Simulation summary

α-Al2O3(0001) surface with 15.3 nm⁻² bridging OH groups, recoil ejection of H from the surface, kick along the outward normal to the H atom, which has 1 H-O bond to the surface and is outermost, 1.37 nm² cell at 0 K by r2SCAN molecular dynamics (remark: not checked against measurements; from the kinematics of one elastic head-on hit from behind, so not a sputtering threshold) => minimum He ion energy to give the threshold recoil 8.06 eV, minimum Ne ion energy to give the threshold recoil 28.6 eV, minimum Ar ion energy to give the threshold recoil 54.0 eV, minimum Kr ion energy to give the threshold recoil 110 eV, minimum Xe ion energy to give the threshold recoil 171 eV, minimum electron energy to give the threshold recoil 2.38 keV
clean Ge(100)-p(2×2) buckled-dimer surface after addition of 1.6 HF per nm², recoil ejection of H from the surface, kick along the outward normal to the H atom, which has 1 H-Ge bond to the surface and lies 0.15 Å below the highest atom, 1.28 nm² cell at 0 K by r2SCAN molecular dynamics (remark: this method missed its lab check on differences between elements' cohesive energies; from the kinematics of one elastic head-on hit from behind, so not a sputtering threshold) => minimum He ion energy to give the threshold recoil 4.98 eV, minimum Ne ion energy to give the threshold recoil 17.7 eV, minimum Ar ion energy to give the threshold recoil 33.3 eV, minimum Kr ion energy to give the threshold recoil 68.1 eV, minimum Xe ion energy to give the threshold recoil 106 eV, minimum electron energy to give the threshold recoil 1.47 keV
bare 4H-SiC(11-20), recoil ejection of Si from the surface, kick along the outward normal to the Si atom, which has 3 Si-C bonds to the surface and lies 0.23 Å below the highest atom, 1.07 nm² cell at 0 K by r2SCAN molecular dynamics (remark: not checked against measurements; from the kinematics of one elastic head-on hit from behind, so not a sputtering threshold) => minimum He ion energy to give the threshold recoil 30.6 eV, minimum Ne ion energy to give the threshold recoil 13.7 eV, minimum Ar ion energy to give the threshold recoil 13.8 eV, minimum Kr ion energy to give the threshold recoil 17.8 eV, minimum Xe ion energy to give the threshold recoil 23.0 eV, minimum electron energy to give the threshold recoil 149 keV
initially bare Al(111), then modified (added Cl: 3.6 per nm²), recoil ejection of Cl from the surface, kick along the outward normal to the Cl atom, which has 1 Cl-Al bond to the surface and is outermost, 0.83 nm² cell at 0 K by r2SCAN molecular dynamics (remark: this method missed its lab check on differences between elements' cohesive energies; from the kinematics of one elastic head-on hit from behind, so not a sputtering threshold) => minimum He ion energy to give the threshold recoil 11.0 eV, minimum Ne ion energy to give the threshold recoil 4.36 eV, minimum Ar ion energy to give the threshold recoil 4.04 eV, minimum Kr ion energy to give the threshold recoil 4.82 eV, minimum Xe ion energy to give the threshold recoil 6.01 eV, minimum electron energy to give the threshold recoil 61.4 keV
surface obtained by adding 8.4 N atoms per nm² to bare Cu(110), recoil ejection of N from the surface, kick along the outward normal to the N atom, which has 4 N-Cu bonds to the surface and is outermost, 0.72 nm² cell at 0 K by r2SCAN molecular dynamics (remark: this method missed its lab check on differences between elements' cohesive energies; from the kinematics of one elastic head-on hit from behind, so not a sputtering threshold) => minimum He ion energy to give the threshold recoil 8.65 eV, minimum Ne ion energy to give the threshold recoil 6.18 eV, minimum Ar ion energy to give the threshold recoil 7.78 eV, minimum Kr ion energy to give the threshold recoil 12.2 eV, minimum Xe ion energy to give the threshold recoil 17.2 eV, minimum electron energy to give the threshold recoil 36.8 keV
amorphous HfO2 with 6.7 OH per nm², then modified (added HCl: 0.8 per nm²), recoil ejection of Cl from the surface, kick along the outward normal to the Cl atom, which has 1 Cl-Hf bond to the surface and lies 1.27 Å below the highest atom, 1.19 nm² cell at 0 K by r2SCAN molecular dynamics (remark: not checked against measurements; it probably comes clear as an ion, and the cost of making it neutral is counted; a learned potential made the glass; from the kinematics of one elastic head-on hit from behind, so not a sputtering threshold) => minimum He ion energy to give the threshold recoil 18.0 eV, minimum Ne ion energy to give the threshold recoil 7.11 eV, minimum Ar ion energy to give the threshold recoil 6.60 eV, minimum Kr ion energy to give the threshold recoil 7.87 eV, minimum Xe ion energy to give the threshold recoil 9.82 eV, minimum electron energy to give the threshold recoil 97.0 keV
bare W(211) surface, recoil ejection of W from the surface, kick along the outward normal to the W atom, which has 8 W-W bonds to the surface and is outermost, 0.98 nm² cell at 0 K by r2SCAN molecular dynamics (remark: this method missed its lab check on differences between elements' cohesive energies; the free atom's calculated spin isn't the real one's; from the kinematics of one elastic head-on hit from behind, so not a sputtering threshold) => minimum He ion energy to give the threshold recoil 124 eV, minimum Ne ion energy to give the threshold recoil 28.9 eV, minimum Ar ion energy to give the threshold recoil 17.6 eV, minimum Kr ion energy to give the threshold recoil 12.0 eV, minimum Xe ion energy to give the threshold recoil 10.6 eV, minimum electron energy to give the threshold recoil 559 keV
bare tetragonal SrTiO3(001), SrO-ended, recoil ejection of Sr from the surface, kick along the outward normal to the Sr atom, which has 8 Sr-O bonds to the surface and lies 0.19 Å below the highest atom, 1.21 nm² cell at 0 K by r2SCAN molecular dynamics (remark: not checked against measurements; from the kinematics of one elastic head-on hit from behind, so not a sputtering threshold) => minimum He ion energy to give the threshold recoil 68.5 eV, minimum Ne ion energy to give the threshold recoil 18.8 eV, minimum Ar ion energy to give the threshold recoil 13.3 eV, minimum Kr ion energy to give the threshold recoil 11.4 eV, minimum Xe ion energy to give the threshold recoil 11.9 eV, minimum electron energy to give the threshold recoil 342 keV
pristine Cu2O(111), recoil ejection of Cu from the surface, kick along the outward normal to the Cu atom, which has 1 Cu-O bond to the surface and lies 1.23 Å below the highest atom, 1.24 nm² cell at 0 K by r2SCAN molecular dynamics (remark: not checked against measurements; may be off, as the trajectory didn't conserve energy well; from the kinematics of one elastic head-on hit from behind, so not a sputtering threshold) => minimum He ion energy to give the threshold recoil 19.5 eV, minimum Ne ion energy to give the threshold recoil 5.94 eV, minimum Ar ion energy to give the threshold recoil 4.59 eV, minimum Kr ion energy to give the threshold recoil 4.43 eV, minimum Xe ion energy to give the threshold recoil 4.95 eV, minimum electron energy to give the threshold recoil 113 keV
bare InAs(110), recoil ejection of As from the surface, kick along the outward normal to the As atom, which has 3 As-In bonds to the surface and is outermost, 1.57 nm² cell at 0 K by r2SCAN molecular dynamics (remark: not checked against measurements; from the kinematics of one elastic head-on hit from behind, so not a sputtering threshold) => minimum He ion energy to give the threshold recoil 33.8 eV, minimum Ne ion energy to give the threshold recoil 9.73 eV, minimum Ar ion energy to give the threshold recoil 7.17 eV, minimum Kr ion energy to give the threshold recoil 6.53 eV, minimum Xe ion energy to give the threshold recoil 7.03 eV, minimum electron energy to give the threshold recoil 188 keV